Computed values

[HSE06] rhombohedral FeMn3S6 (No. 148): calculated energy gap = 0.00 eV
[r²SCAN] AgMg2GaTe4 (I-42m): B0 = 41 GPa